Simulation summary

Within r²SCAN, Li substituting for Hg (site 2 of 2) in MgHg2ZnS4 (P3m1) (1 in 8) (remark: doubtful: the moment doesn't fit the electron count, so bands are partly filled on this k-mesh) is found to have a net spin magnetization integrated over the cell of 0.555 μ_B and a largest atomic spin magnetic moment of 0.069 μ_B.
Within SevenNet-0 (machine-learned potential), PtPdNi2 (R3m) is found to have a mean atomic volume of 13.4 Å3/atom.
Within HISS, tetragonal Ir₂Nb₂Ca (I4/mmm) is found to have a density of states N(E) averaged over approximately EF ± 0.4 eV of 0.369 states/eV per atom.
rhombohedral La₂AsBi (R3̄m) was studied in r²SCAN, where its lattice parameter a equals 4.529 Å, its c lattice constant equals 22.41 Å, its ρ_calc equals 7.029 g/cm³, its mean nearest-neighbour (NN) spacing equals 3.175 Å and its separation of the closest pair of atoms equals 3.134 Å.
Within HISS, an isolated sheet of monoclinic Al₂GaTe₃ (C2/m) (2 monolayers) is found to have a calculated smallest direct gap of 2.599 eV.
Within GGA-PBEsol, a neutral Ga vacancy (site 2 of 2) in Ga2NAs (Pmc21) (32-atom cell, from the pure elements) is found to have a ΔEf of 2.45 eV.
Within HISS, a (112̄0) slab of rhombohedral ZnMn₂C (R3̄m) (slab thickness = 5.6 Å) is found to have a density of states N(E) averaged over approximately EF ± 0.2 eV of 0.320 states/eV per atom, a near-EF spin polarization of 0.39 % and a largest atomic spin magnetic moment of 3.458 μ_B.
Bi substituting for Ge in LaZrGe (I4/mmm) (1 in 10) was studied in r²SCAN, where its lattice parameter a equals 4.303 Å, its c lattice constant equals 16.81 Å, its average distance from the impurity site to the 9 nearest atoms equals 3.232 Å and its lattice volume change on a per-atom basis equals 1.788 %.
Within HSE, Sb at the Cu position (Sb(Cu)) (site 2 of 2) in famatinite-type Cu₃AsSe₄ (site fraction 1/12) is found to have a density of states N(E) averaged over approximately EF ± 0.4 eV of 0.103 states/eV per atom.
Within PET-OMat-S (machine-learned potential), Fe7Co (Fmmm) (remark: without LO-TO splitting) is found to have a highest optical phonon frequency at Γ of 249 cm-1.
hexagonal NiPdCo₂ (P6̄m2) was studied in SevenNet-0 (machine-learned potential), where its C44 equals 41.91 GPa, its Hill-averaged Poisson ratio equals 0.377, its longitudinal sound velocity vl (polycrystalline) equals 5.815 km/s, its transverse elastic wave velocity in the polycrystal equals 2.580 km/s and its Debye temperature ΘD from the average sound velocity equals 374.6 K.
Within optB88-vdW, Si at the P position (Si(P)) in orthorhombic HfP₂S₆ (Fdd2) (site fraction 1/8) (remark: doubtful: it includes the strain energy of another functional's geometry) is found to have a substitution energy E_sub of 0.06 eV.
A neutral missing Ni atom (v(Ni)) (site 1 of 2) in rhombohedral Ni₂CuGeO₆ (R3) (40-atom simulation cell) was studied in HISS (remark: doubtful: the cells may be in different spin or electronic states, so their differences needn't come from the stated change), where its net spin magnetization integrated over the cell equals 10 μ_B.
Within r²SCAN, monoclinic Zn₂NiCuSi (P2/m) is found to have a Si–neighbour distance averaged over the 6 closest atoms of 2.342 Å.
zinc-blende ZnSe was studied in LDA+U, where its calculated maximum gap around the Fermi energy equals 1.886 eV and its calculated energy separation between the highest filled and lowest empty states equals 1.886 eV. Experimentally, ZnSe (F-43m) has a band gap of 2.7 eV (bulk).
A neutral C interstitial defect (Cᵢ) in hexagonal Cr₆ZrGe₆ (P6/mmm) (39-atom simulation cell) was studied in r2SCAN+rVV10, where its density of states N(E) averaged over approximately EF ± 0.4 eV equals 0.715 states/eV per atom.